PBE run on SnGeO4 (space group Pmn21) finished: cell volume per atom = 11.2 A^3/atom
PBE run on LaY (space group R3m), (11-20) surface, 5.5 Å film finished: mean NN distance = 3.481 Å, distance between the top and bottom atomic planes of the slab = 3.747 Å, shortest interatomic distance d_min = 3.395 Å
PET-OMat-S (machine-learned potential) run on RhCo (space group P-6m2, no. 187) (remark: without LO-TO splitting) finished: highest-frequency Γ mode without LO–TO splitting = 256 cm^-1
PET-MAD-S 1.6+D3(BJ) (machine-learned potential) run on GaP (gallium phosphide) finished: enthalpy of formation = -0.52 eV per atom [experiment: formation enthalpy = -0.5312 eV/atom (cubic, 298 K)]